TaTi₂HfO₈ (Cmmm)
functional: DFT (PBE)
remark: doubtful
electronic DOS in a window of about ±0.4 eV centered on the Fermi energy: 0.327 states/eV per atom
electron spin polarization in an energy window around EF: 66.60 %

Ti₂WHfO₈ (C222), +1% (001) biaxial strain
functional: DFT (PBEsol)
electronic DOS in a window of about ±0.4 eV centered on the Fermi energy: 0.493 states/eV per atom
electron spin polarization in an energy window around EF: 51.72 %
maximum site-projected spin moment: 0.536 Bohr magnetons
E_strained − E_unstrained: 1.106 meV/atom
average in-plane stress (tensile positive): 1.563 GPa

ordered Au₂Sb₀.₇₅As₀.₂₅ (P4mm)
functional: DFT (r2SCAN)
electronic DOS in a window of about ±0.4 eV centered on the Fermi energy: 0.399 states/eV per atom

FeSb₂ (Pa3̄)
functional: DFT (PBEsol)
electronic DOS in a window of about ±0.4 eV centered on the Fermi energy: 1.224 states/eV per atom
electron spin polarization in an energy window around EF: -53.36 %
maximum site-projected spin moment: 1.409 Bohr magnetons
energy per atom referenced to the Pnnm structure: 232.2 meV/atom

HfSi5C5Sn (P3m1)
functional: DFT (r2SCAN)
remark: doubtful
electronic DOS in a window of about ±0.4 eV centered on the Fermi energy: 0.172 states/eV per atom

Pt5S4 (P21/c)
functional: DFT (r2SCAN)
electronic DOS in a window of about ±0.4 eV centered on the Fermi energy: 0.292 states/eV per atom

Sn₂WHfO₈ (Pmmm), at the lattice parameters of HfWTi₂O₈
functional: DFT (PBEsol)
electronic DOS in a window of about ±0.4 eV centered on the Fermi energy: 0.301 states/eV per atom

Cu3Au-type MnPt₃, FM spin arrangement
functional: revPBE
electronic DOS in a window of about ±0.4 eV centered on the Fermi energy: 0.805 states/eV per atom
electron spin polarization in an energy window around EF: 27.71 %
maximum site-projected spin moment: 3.864 Bohr magnetons
experiment: MnPt3 (Pm-3m): ordered moment 3.72 μB (for Mn, Mn site, incompletely ordered alloy, polarized neutron diffraction)

Ge₂Sn₉C (P3m1)
functional: DFT (PBEsol)
electronic DOS in a window of about ±0.4 eV centered on the Fermi energy: 0.274 states/eV per atom

PbSnAg₅O₆ (P312), ε_[112̄0] = -2.25%, uniaxial
functional: DFT (PBE)
electronic DOS in a window of about ±0.4 eV centered on the Fermi energy: 0.124 states/eV per atom
E_strained − E_unstrained: 1.837 meV/atom
uniaxial stress (+ tensile, − compressive): -1.758 GPa

TaMo₃S₈ (P6̄m2)
functional: r2SCAN+rVV10
remark: doubtful
electronic DOS in a window of about ±0.4 eV centered on the Fermi energy: 0.167 states/eV per atom

TaPt4S10 (C2/m)
functional: GFN1-xTB (tight binding)
electronic DOS in a window of about ±0.4 eV centered on the Fermi energy: 0.264 states/eV per atom

RuCo4Si10 (R-3m), -3% uniaxial strain along [0001]
functional: DFT (PBE)
electronic DOS in a window of about ±0.4 eV centered on the Fermi energy: 0.390 states/eV per atom
E_strained − E_unstrained: 6.773 meV/atom
uniaxial stress (+ tensile, − compressive): -5.056 GPa

HfTiTaN3 (P-3m1), -0.75% biaxial strain in the (0001) plane
functional: DFT (r2SCAN)
electronic DOS in a window of about ±0.4 eV centered on the Fermi energy: 0.358 states/eV per atom

orthorhombic Cu₃Ba₂YO₇, +1% (001) biaxial strain
functional: revPBE
electronic DOS in a window of about ±0.4 eV centered on the Fermi energy: 0.341 states/eV per atom

Sn2CGe (P3m1)
functional: DFT (PBE)
electronic DOS in a window of about ±0.4 eV centered on the Fermi energy: 0.184 states/eV per atom

AlW₃C₂ (P6₃/mmc), ε_[0001] = -0.8%, uniaxial
functional: DFT (PBEsol)
electronic DOS in a window of about ±0.4 eV centered on the Fermi energy: 0.643 states/eV per atom
E_strained − E_unstrained: 0.718 meV/atom
uniaxial stress (+ tensile, − compressive): -2.361 GPa

Nb₂Ta₂Zr₃N₇ (R3m)
functional: DFT (PBE)
electronic DOS in a window of about ±0.4 eV centered on the Fermi energy: 0.398 states/eV per atom

InAuTe₂ (P6̄m2), pressurized to 2 GPa
functional: DFT (PBE)
electronic DOS in a window of about ±0.4 eV centered on the Fermi energy: 0.455 states/eV per atom

312 MAX phase Ti₃C₂Ge, -3% strain along the [11̄00] axis, no transverse cell relaxation
functional: DFT (r2SCAN)
electronic DOS in a window of about ±0.4 eV centered on the Fermi energy: 0.295 states/eV per atom

ordered Zr₀.₅Ti₀.₅Ge (Pmma), -1% (001) biaxial strain
functional: DFT (PBE)
electronic DOS in a window of about ±0.4 eV centered on the Fermi energy: 0.541 states/eV per atom
E_strained − E_unstrained: 2.948 meV/atom
average in-plane stress (tensile positive): -2.548 GPa

Nb3MoS8 (Pmm2), -1% uniaxial strain along [001]
functional: GFN1-xTB (tight binding)
remark: doubtful: it relaxed to a cell whose proportions differ from the given one's by over 8%
electronic DOS in a window of about ±0.4 eV centered on the Fermi energy: 0.713 states/eV per atom
E_strained − E_unstrained: 0.544 meV/atom
uniaxial stress (+ tensile, − compressive): -1.011 GPa

FeGeSi (Cmmm), -3% (001) biaxial strain
functional: optB86b-vdW
electronic DOS in a window of about ±0.4 eV centered on the Fermi energy: 0.484 states/eV per atom
electron spin polarization in an energy window around EF: -28.08 %
maximum site-projected spin moment: 1.034 Bohr magnetons

NiRu3Si8 (Pm-3m), on the lattice of Co3NiSi8
functional: SCAN
electronic DOS in a window of about ±0.4 eV centered on the Fermi energy: 0.332 states/eV per atom